DFT results

We ran PBEsol + harmonic transition-state theory on rescaled r²SCAN geometries and vibrations on O migration by the interstitial mechanism in Ti2N in P42/mnm (in the fastest direction, along [001], under 1 bar of O2, as if the solution stayed dilute and no compound formed) (remark: not checked against measurements; one saddle of the network is mostly a move of host atoms, with an assumed prefactor; beyond the dilute limit, so only a formal value) and found that its log10 P (permeability in atoms/m/s, T = 100 °C) is 66.7, its log10 P (permeability in atoms/m/s, T = 400 °C) is 44.7 and its log10 P (permeability in atoms/m/s, T = 800 °C) is 34.6. When interstitial H (H_i) diffusion in cubic Pd in Fm-3m, #225 (tunneling neglected, 1 bar H2, assuming a dilute solution and no compound formation) is calculated with PBEsol + harmonic transition-state theory on rescaled r²SCAN geometries and vibrations (remark: the same calculation in r2SCAN missed its lab check on activation energies; run without spin, though r2SCAN would give the crystal moments; beyond the dilute limit, so only a formal value), the log10 P (permeability in atoms/m/s, T = 100 °C) is 20.2, the log10 P (permeability in atoms/m/s, T = 400 °C) is 19.9 and the log10 P (permeability in atoms/m/s, T = 800 °C) is 19.7. We ran RPBE + harmonic transition-state theory on rescaled r²SCAN geometries and vibrations on O migration by the interstitial mechanism in RuAl in Pm-3m (under 1 bar of O2, as if the solution stayed dilute and no compound formed) (remark: not checked against measurements; beyond the dilute limit, so only a formal value) and found that its log10 P (permeability in atoms/m/s, T = 100 °C) is 3.0. We ran PBEsol + harmonic transition-state theory on rescaled RPBE geometries and vibrations on N migration by the interstitial mechanism in Co in P63/mmc (ferromagnetic, in the fastest direction, within the (001) plane, under 1 bar of N2, as if the solution stayed dilute and no compound formed) (remark: the same calculation in RPBE missed its lab check on diffusivities) and found that its log10 P (permeability in atoms/m/s, T = 100 °C) is -1.6, its log10 P (permeability in atoms/m/s, T = 400 °C) is 7.2 and its log10 P (permeability in atoms/m/s, T = 800 °C) is 11.4.